LiCm2RuO6 [P21/c] / DFT (r2SCAN) / hole eff. mass (b direction) 2.9 m0 / hole effective mass at 5° from the a axis 3.6 m0 / valence-band hole effective mass at an angle of 5° to the reciprocal axis c* 4.1 m0
Cu5Al [P-62m] / DFT (r2SCAN) / C_abs/V of a small sphere in water (400–700 nm) 24 μm²/μm³ / C_abs/V of a small sphere in water (700–1350 nm) 2.4 μm²/μm³
SnBrCl [Pnma] / r²SCAN+rVV10 shifted to the HSE06 gap / index of refraction for a-polarized light (589 nm) 2.37 / refractive index n_b at 589 nm 2.54 / refractive index n_c at 589 nm 2.40
SnIn6Te10 [C2] / r²SCAN+rVV10 / m_e*[010] 0.31 m0 / electron effective mass along a direction 12° from [101] 0.47 m0 / electron effective mass along a direction 23° from [001] 1.3 m0
RaH2Br4 [Fdd2] / r²SCAN+rVV10 / average QTAIM charge of Ra 1.63 e / average QTAIM charge of H 0.26 e / average QTAIM charge of Br -0.54 e
Mo5Ag4O17 [P-1] / r²SCAN + spin-orbit coupling / spin splitting of the valence band 0.00 meV / spin-splitting parameter α of the valence band 0.00 eV Å / energy separation of the spin-split conduction bands 0.00 meV / linear spin-splitting coefficient of the conduction band 0.00 eV Å
Ca3ScAg4 [P4/mmm] / DFT (r2SCAN) / lightness (L*) 82 / color coordinate a* 0.00 / b* (CIELAB color) 12 / CIELAB chroma C* 12
Au2PdMg [I-4m2] / DFT (r2SCAN) / imaginary dielectric function ε_2 (interband only) at 3 eV 9.3 / imaginary dielectric function ε_2 (interband only) at 5 eV 4.9